Calculated properties

Calculations on 3C-SiC (F-43m) with B on 0.926% of the C sites (4.5×10²⁰ cm⁻³) (periodic array of neutral dopants, at the undoped r2SCAN lattice, no spin-orbit coupling) with r2SCAN (remark: not checked against measurements; its carriers are neither clearly free nor bound) yield a doping-induced conduction band edge shift (aligned at the host cores) of 0.022 eV, a band-unfolding weight of the CBM state of 100 %, a boron character of the conduction band edge of 0.3 % and an Ec(minority spin) − Ec(majority spin) of 0.002 eV.

Calculations on 3C-SiC (F-43m) with Bi on 6.25% of the C sites (3.0×10²¹ cm⁻³) (periodic array of neutral dopants, at the undoped r2SCAN lattice, no spin-orbit coupling) with LAK on r²SCAN geometries (remark: not checked against measurements) yield a doping-induced conduction band edge shift (aligned at the host cores) of -0.352 eV, a band-unfolding weight of the CBM state of 93 % and a bismuth character of the conduction band edge of 5.9 %.

Calculations on zinc-blende SiC (3C, F-43m) with 3.7% In substitution on the Si sublattice (1.8×10²¹ dopants/cm³) (periodic charge-neutral doping, pristine r2SCAN lattice constants, SOC not included) with LAK on r²SCAN geometries (remark: not checked against measurements; its carriers are neither clearly free nor bound) yield a doping-induced conduction band edge shift (aligned at the host cores) of 0.093 eV, a band-unfolding weight of the CBM state of 97 %, an indium character of the conduction band edge of 3.6 % and an Ec(minority spin) − Ec(majority spin) of -0.002 eV.

Calculations on 4H-SiC:B (P63mc, [B] = 3.0×10²¹ cm⁻³, 6.25% of C sites) (periodic supercell, dopant charge state q = 0, k site next to 4 Si, undoped r2SCAN cell parameters, site point group 3m, SOC not included) with HSE06 on r²SCAN geometries (remark: not checked against measurements; another form is close in energy, and other methods may prefer it; its carriers are neither clearly free nor bound) yield a doping-induced conduction band edge shift (aligned at the host cores) of 0.144 eV, a band-unfolding weight of the CBM state of 98 %, a boron character of the conduction band edge of 2.4 % and an Ec(minority spin) − Ec(majority spin) of 0.021 eV.

Calculations on zinc-blende SiC (3C, F-43m) with 3.7% Ga substitution on the C sublattice (1.8×10²¹ dopants/cm³) (periodic charge-neutral doping, pristine r2SCAN lattice constants, SOC not included) with HSE06 on r²SCAN geometries (remark: not checked against measurements) yield a doping-induced conduction band edge shift (aligned at the host cores) of 0.042 eV, a band-unfolding weight of the CBM state of 95 %, a gallium character of the conduction band edge of 4.3 % and an Ec(minority spin) − Ec(majority spin) of 0.016 eV.

With TASK on r²SCAN+rVV10 geometries, we obtain for 2H-WSe2 (P63/mmc) with a substitutional N_Se density of 6.7×10²⁰ cm⁻³ (2.08% of the Se sublattice) (layered bulk, neutral dopants in a periodic supercell, undoped r2SCAN+rVV10 lattice parameters, without SOC) (remark: not checked against measurements; its carriers are neither clearly free nor bound) a doping-induced conduction band edge shift (aligned at the host cores) of 0.068 eV, a band-unfolding weight of the CBM state of 92 %, a nitrogen character of the conduction band edge of 0.3 % and an Ec(minority spin) − Ec(majority spin) of 0.011 eV.

Calculations on zinc-blende SiC (3C, F-43m) with 3.7% Bi substitution on the C sublattice (1.8×10²¹ dopants/cm³) (periodic charge-neutral doping, pristine r2SCAN lattice constants, SOC not included) with HSE06 on r²SCAN geometries (remark: not checked against measurements) yield a doping-induced conduction band edge shift (aligned at the host cores) of -0.288 eV, a band-unfolding weight of the CBM state of 91 % and a bismuth character of the conduction band edge of 4.9 %.

With HSE06 on r²SCAN+rVV10 geometries, we obtain for 2H-MoSe2 (P63/mmc) containing 2.0×10²¹ cm⁻³ substitutional P_Se defects (6.25% of Se sites) (layered bulk, neutral dopants in a periodic supercell, undoped r2SCAN+rVV10 lattice parameters, without SOC) (remark: not checked against measurements; its carriers are neither clearly free nor bound) a doping-induced conduction band edge shift (aligned at the host cores) of 0.077 eV, a band-unfolding weight of the CBM state of 95 % and a phosphorus character of the conduction band edge of 0.7 %.